DFT results

HSEsol+SOC predicts that ordered Ba0.4Sr0.4Ca0.2O [Cm, No. 8] (remark: doubtful: the cell and its end members may not have kept one structure) has an energy of mixing from Sr4CaO5 and Ba4CaO5 in the I4/m structure of 22.80 meV/atom.